DFT results

Calculations on a lanthanum-for-plutonium substitution (La_Pu) in PuH₂ (plutonium(II) hydride) (Fm3̄m) (1 in 8) with r2SCAN (remark: not the ground state) yield a substitution energy of -0.68 eV.

Calculations on a neutral strontium-site vacancy (V_Sr) in NaSrAs (F4̄3m) (24-atom cell) with r2SCAN+D4 yield a net spin moment of the cell of 2 μB and a largest spin moment on one atom of 0.201 μB.

Calculations on the (100) surface of Rb₂TiCl₄Br₂ (I4/mmm) (7.1 Å film) with HISS yield an electron affinity of 4.23 eV.

Calculations on a scandium-for-yttrium substitution (Sc_Y) in YIrBi (P31m) (1 in 9) with PBEsol yield a density of states within about 0.4 eV of the Fermi level of 0.458 states/eV per atom.